DFT results

Formula & System & Method & Remark & Result \\
\hline
diamond (carbon) & Mg–Sn defect pair (Mg_C–Sn_C), charge +2, spin 1, about C3v symmetry, nucleus: C with 3 C at 1.50 to 1.51 Å and 1 Sn at 2.01 Å, with the most spin, mean of 3 alike & DD-PBE0 on HSE06 geometries & probably depends on the cell's size & isotropic ¹³C hyperfine coupling constant 16.5 MHz; dipolar ¹³C hyperfine coupling constant T (A∥ = a_iso + 2T) 12.9 MHz; integrated spin magnetization in the atom's Voronoi volume 0.214 electrons \\
4H-carborundum & F–Si defect pair (F_C–Si_C), 4H polytype, charge 0, spin 1/2, on the quasi-cubic site of C and the quasi-cubic site of C, about C1 symmetry, nucleus: C with 4 Si at 1.86 to 1.89 Å, 4.98 Å from the atom with the most spin & HSE06 hybrid DFT & - & isotropic ¹³C hyperfine coupling constant 25.1 MHz; dipolar ¹³C hyperfine coupling constant T (A∥ = a_iso + 2T) 1.94 MHz; integrated spin magnetization in the atom's Voronoi volume 0.021 electrons; s-projected spin magnetization within the atom's PAW sphere 0.004 electrons; spin-up minus spin-down p occupation in the atom's PAW sphere 0.010 electrons \\